crystal & space group & case & method & change of the net moment by a vacancy [μB] \\
\hline
HfPtZn & Cmcm & neutral Zn vacancy & DFT-PBEsol & 0.00 \\